## monoclinic ZrO2, substitutional Ge impurity at the Zr site paired with a substitutional Nb impurity at the Zr site, charge -2, spin 1/2, about C1 symmetry, nucleus: Zr with 7 O at 2.05 to 2.28 Å, 3.42 Å from the atom with the most spin
PBEsol on HSE06 geometries results
remark: not checked against measurements
⁹¹Zr quadrupole coupling constant CQ: -22.0 MHz

## HfZrO4 (Pc), S on O's site, polar orthorhombic phase, Hf and Zr in alternate (001) planes, charge -1, spin 1/2, on the O site with 1 Hf and 2 Zr at a mean 2.11 Å, about C1 symmetry, nucleus: Zr with 7 O at 2.01 to 2.34 Å, 3.83 Å from the atom with the most spin
r2SCAN on HSE06 geometries results
remark: not checked against measurements
⁹¹Zr quadrupole coupling constant CQ: 31.8 MHz